non-crystalline SiO2 with 4.1 surface OH groups per square nanometer, reaction O-H* + AlMe3 → O-AlMe2* + CH4 (AlMe3 = trimethylaluminium) at a full inhibitor layer of bis(dimethylamino)dimethylsilane (bound by SiMe2(NMe2)2 + H* → SiC4H12N* + C2H7N; 2.1 per nm²), in-plane cell area 1.45 nm² | rev-vdW-DF2//r²SCAN+rVV10 (remark: not checked against measurements; one patch of a glass that a learned potential made; the slab has a lower form) | transition-state energy (relative to the separated reactants) 0.20 eV | activation barrier (from the adsorbed state) 1.32 eV | shift of the transition-state energy by the inhibitor (inhibited less uninhibited surface, each at its best site) 0.99 eV | reaction energy (from the separated reactants to the adsorbed products) -1.40 eV | reaction energy (from the separated reactants to the separated products) -1.55 eV
amorphous HfO2 with 6.7 OH per nm², reaction Hf(MeCp)2Me2 → Hf(MeCp)2Me* + Me* (Hf(MeCp)2Me2 = dimethylbis(methylcyclopentadienyl)hafnium), 1.19 nm² cell | rev-vdW-DF2//r²SCAN+rVV10 (remark: r2SCAN+rVV10 missed its lab check on barriers; a lower path may exist; one patch of a glass that a learned potential made; other bonds change too) | transition-state energy (relative to the separated reactants) 0.36 eV
a-Si3N4 surface bearing 4.3 NH2 groups and 4.3 NH groups per nm², reaction Ru(tmm)(CO)3 → Ru(tmm)(CO)2* + CO (Ru(tmm)(CO)3 = tricarbonyl(trimethylenemethane)ruthenium) at a full inhibitor layer of butylamine (bound by BuNH2 → C4H11N*; 1.7 per nm²), in-plane cell area 1.16 nm² | r²SCAN+rVV10 (remark: not checked against measurements; an unconfirmed saddle; its edge-sharing tetrahedra may be unusually reactive; one patch of a glass that a learned potential made; the reference layer relaxed to a lower form; the slab has a lower form) | transition-state energy (relative to the separated reactants) 1.10 eV | activation barrier (from the adsorbed state) 1.88 eV | shift of the transition-state energy by the inhibitor (inhibited less uninhibited surface, each at its best site) 0.18 eV
clean (0001) surface of ruthenium, reaction HfCl4 → HfCl3* + Cl* at a full inhibitor layer of 3-hexyne (bound by hexyne → C6H9* + ½ H2; 3.2 per nm²), in-plane cell area 1.57 nm² | optB88-vdW//r²SCAN+rVV10 (remark: not checked against measurements; an unconfirmed saddle) | transition-state energy (relative to the separated reactants) 0.63 eV | activation barrier (from the adsorbed state) 1.21 eV | shift of the transition-state energy by the inhibitor (inhibited less uninhibited surface, each at its best site) 2.87 eV
bare W(110), reaction [C6H5N]H* + HfCp2Me2 → [C6H5N]Hf(C5H5)2Me* + CH4 (HfCp2Me2 = bis(cyclopentadienyl)dimethylhafnium) at a full inhibitor layer of aniline (bound by aniline → C6H6N* + ½ H2; 2.0 per nm²), 1.48 nm² cell | optB88-vdW//r²SCAN+rVV10 (remark: not checked against measurements) | transition-state energy (relative to the separated reactants) -0.07 eV | activation barrier (from the adsorbed state) 0.96 eV | reaction energy (from the separated reactants to the adsorbed products) -2.14 eV | reaction energy (from the separated reactants to the separated products) -1.84 eV
non-crystalline Al2O3 with 7.2 surface OH groups per square nanometer, reaction [C2F3O2]* + Mo(CO)6 → [C2F3O2]Mo(CO)5* + CO at a full inhibitor layer of CF3COOH (bound by CF3COOH + OH* → C2O2F3* + H2O; 3.6 per nm²), in-plane cell area 1.11 nm² | rev-vdW-DF2//r²SCAN+rVV10 (remark: not checked against measurements; an unconfirmed saddle; one patch of a glass that a learned potential made; the slab has a lower form) | transition-state energy (relative to the separated reactants) 1.19 eV | activation barrier (from the adsorbed state) 1.65 eV